Calculated properties

The (110) surface of Sc5S2 (space group C2/c) (11.0 Å film) was studied in r2SCAN+D3(BJ), where its vacuum work function equals 3.19 eV.
The (100) surface of ScZrSi (space group P4/nmm) (12.0 Å film) was studied in WC, where its vacuum work function equals 2.75 eV.
The (11-20) surface of RuNi (space group P3m1) (3.9 Å film) was studied in HSEsol (remark: doubtful), where its vacuum work function equals 4.22 eV.
Within vdW-DF-cx, a (112̄0)-oriented Fe₅Ge surface (space group P3̄m1, no. 164) (8.0-Å-thick slab) is found to have a vacuum work function of 4.66 eV.
Within HSEsol+SOC, a (101̄1) surface slab of LaZn₂As₂ (film thickness ~10 Å, plane indexed on the ordered lattice, Ga replacing the outermost Zn atoms) is found to have a vacuum work function of 3.60 eV.
An atomically thin sheet of TaTe₂ (space group P6̄m2, no. 187) (2-layer-thick film) was studied in r2SCAN meta-GGA, where its vacuum work function equals 5.07 eV.
a (112̄0)-oriented CaYCu₂Ge₂ surface (space group P3̄m1, no. 164) (6.3-Å-thick slab) was studied in r2SCAN meta-GGA, where its vacuum work function equals 4.10 eV.
A (101̄0) surface slab of Ti₂ZnN (ca. 13 Å thick, outermost titanium exchanged for chromium) was studied in DFT (PBEsol), where its vacuum work function equals 3.71 eV.
a (001)-oriented Sc₃BiTe₂ surface (space group Immm, no. 71) (6.2-Å-thick slab) was studied in r2SCAN+SOC, where its vacuum work function equals 3.09 eV.
a (101̄0)-oriented Hg₂NbF₆ surface (space group P3̄1m, no. 162) (4.3-Å-thick slab) was studied in r2SCAN meta-GGA, where its vacuum work function equals 6.16 eV.
Within DFT (PBEsol), a (112̄0)-oriented Co₂PdNi₅ surface (space group R3m, no. 160) (6.3-Å-thick slab) is found to have a vacuum work function of 4.65 eV.
Within GAM, a (001) film of La3Ag2Al4 (about 8 Å thick (on the ordered crystal's own axes), with In for the outermost Al) is found to have a vacuum work function of 3.31 eV.